Computed values

Formula, System, Method, Remark, Result
otherwise hydrogen-terminated Si(110) surface, "reaction PH2* + H* → PH* + H2(g) (elimination from an adsorbed fragment; the group's H leaves with the other site's H) at two bonded surface atoms (Ge-PH2 and Ge-H), 1.25 nm² cell", rev-vdW-DF2//r²SCAN+rVV10, not checked against measurements; the path's product lies well above the lowest, "reaction energy to the separated products 1.99 eV; reaction energy to the adsorbed products, before desorption 1.91 eV; ΔE for desorption of the volatile product 0.08 eV"
dissociation of adsorbed AlH2(N(CH3)2) into adsorbed AlH(N(CH3)2) and an adsorbed H atom on the Al-terminated (10-11) surface of Ni2Al3, -, rev-vdW-DF2, this method puts whole depositions too far uphill, reaction energy at infinite separation of the adsorbed species 0.10 eV